First-principles data

AgZnPS₄ [Pna2₁], Zn antisite on the S site, site 4a at 0.11 0.75 0.33, in the growth that favours it most by r2SCAN with HSE06 band edges => formation energy with Fermi level in mid gap 3.25 eV
WSeS [P-3m1], N atom occupying a Se lattice site, in the growth that favours it most by r2SCAN+rVV10 with HSE06 band edges => formation energy with Fermi level in mid gap 0.77 eV
YOF [Pnma], Y vacancy, in the growth that favours it most by r2SCAN with HSE06 band edges (remark: further charges may be stable) => formation energy with Fermi level in mid gap 1.71 eV
LaTa₃O₉ [C2/m], N atom occupying an O lattice site, site 8j at 0.01 0.24 0.77, in the growth that favours it most by r2SCAN with HSE06 band edges (remark: further charges may be stable) => formation energy with Fermi level in mid gap 2.21 eV
orthorhombic SnSe [Pnma], In atom occupying a Sn lattice site, in the growth that favours it most by r2SCAN+rVV10 with HSE06 band edges (remark: further charges may be stable) => formation energy with Fermi level in mid gap 0.47 eV
Sr₃GeO₅ [P4/ncc], C atom occupying an O lattice site, site 16g at 0.08 0.66 0.4, in the growth that favours it most by r2SCAN with HSE06 band edges => formation energy with Fermi level in mid gap 3.49 eV
chalcopyrite BeSiAs₂, C atom occupying an As lattice site, in the growth that favours it most by r2SCAN with HSE06 band edges => formation energy with Fermi level in mid gap 1.60 eV
Mg2SnGeN4 [Pmn21], Nd on Mg's site, in equilibrium with the phases into which the crystal would decompose by r2SCAN with HSE06 band edges => formation energy with Fermi level in mid gap 1.14 eV